DFT results

[PBEsol+D3(BJ)] BaSrCaPbSe₄ (P2/m) (remark: doubtful: it includes the strain energy of another functional's geometry): energy of mixing from Sr2CaPbSe4 and Ba2CaPbSe4 in the P2/m structure = 16.16 meV/atom